When RaBaCu$_4$As$_4$ (C2/m) is calculated with r2SCAN, the width of the clear window above the lowest plasmon is 0.00 eV, the width of the hyperbolic range of photon energy is 0.17 eV, the chroma C* is 5, the lightness L* is 58, the redness a* is 4 and the yellowness b* is -2. We ran r2SCAN on B2 ScPt (Pm-3m) and found that its width of the clear window above the lowest plasmon is 0.00 eV, its width of the hyperbolic range of photon energy is 0.00 eV, its chroma C* is 50, its lightness L* is 79, its redness a* is -7 and its yellowness b* is 49. When silver monoxide (P4$_2$/mmc) is calculated with r2SCAN, the width of the clear window above the lowest plasmon is 0.38 eV, the width of the hyperbolic range of photon energy is 0.01 eV, the chroma C* is 21, the lightness L* is 53, the redness a* is -9 and the yellowness b* is -19. We ran r2SCAN+rVV10 on Na$_8$PdBi$_7$Sb$_2$ (P4/mmm) and found that its width of the clear window above the lowest plasmon is 0.00 eV, its width of the hyperbolic range of photon energy is 1.18 eV, its chroma C* is 3, its lightness L* is 85, its redness a* is 0.00 and its yellowness b* is 3. We ran r2SCAN on 4Hc-TaSe2 (P63mc) and found that its width of the clear window above the lowest plasmon is 0.43 eV, its width of the hyperbolic range of photon energy is 0.30 eV, its chroma C* is 8, its lightness L* is 60, its redness a* is -2 and its yellowness b* is -7. We ran r2SCAN+rVV10 on β-brass (CuZn) and found that its width of the clear window above the lowest plasmon is 0.01 eV, its width of the hyperbolic range of photon energy is 0.00 eV, its chroma C* is 54, its lightness L* is 95, its redness a* is -8 and its yellowness b* is 54. We ran r2SCAN+rVV10 on SrCaCu$_2$Sb$_4$ (P4mm) and found that its width of the clear window above the lowest plasmon is 0.00 eV, its width of the hyperbolic range of photon energy is 0.28 eV, its chroma C* is 31, its lightness L* is 74, its redness a* is 9 and its yellowness b* is 29. When LuRh3 (Pm-3m) is calculated with r2SCAN, the width of the clear window above the lowest plasmon is 0.00 eV, the width of the hyperbolic range of photon energy is 0.00 eV, the chroma C* is 3, the lightness L* is 89, the redness a* is -1 and the yellowness b* is 3. We ran r2SCAN+rVV10 on CsCuICl$_2$ (I4/mcm) and found that its width of the clear window above the lowest plasmon is 0.20 eV, its width of the hyperbolic range of photon energy is 1.71 eV, its chroma C* is 29, its lightness L* is 40, its redness a* is 29 and its yellowness b* is 1. When HgI$_4$ (C222) is calculated with r2SCAN+rVV10, the width of the clear window above the lowest plasmon is 0.00 eV, the width of the hyperbolic range of photon energy is 1.90 eV, the chroma C* is 17, the lightness L* is 59, the redness a* is 10 and the yellowness b* is 14. We ran r2SCAN on NaSb (P4/mmm) and found that its width of the clear window above the lowest plasmon is 0.28 eV, its width of the hyperbolic range of photon energy is 2.47 eV, its chroma C* is 1, its lightness L* is 87, its redness a* is 0.00 and its yellowness b* is -1. We ran r2SCAN on SrBiI (I4/mmm) and found that its width of the clear window above the lowest plasmon is 0.05 eV, its width of the hyperbolic range of photon energy is 2.11 eV, its chroma C* is 54, its lightness L* is 80, its redness a* is 1 and its yellowness b* is 54. When NaHfS$_2$ (R$\bar{3}$m) is calculated with r2SCAN, the width of the clear window above the lowest plasmon is 0.98 eV, the width of the hyperbolic range of photon energy is 1.30 eV, the chroma C* is 25, the lightness L* is 39, the redness a* is 19 and the yellowness b* is -15. When Hg$_3$BClF$_3$ (Cm) is calculated with r2SCAN+rVV10, the width of the clear window above the lowest plasmon is 1.52 eV, the width of the hyperbolic range of photon energy is 3.60 eV, the chroma C* is 0.00, the lightness L* is 70, the redness a* is 0.00 and the yellowness b* is 0.00. We ran r2SCAN+rVV10 on Y3ScS2Cl4 (P3m1) and found that its width of the clear window above the lowest plasmon is 1.59 eV, its width of the hyperbolic range of photon energy is 1.45 eV, its chroma C* is 9, its lightness L* is 69, its redness a* is 5 and its yellowness b* is -7. We ran r2SCAN+rVV10 on NaBr$_2$ (I4/mmm) and found that its width of the clear window above the lowest plasmon is 2.88 eV, its width of the hyperbolic range of photon energy is 4.65 eV, its chroma C* is 0.00, its lightness L* is 67, its redness a* is 0.00 and its yellowness b* is 0.00.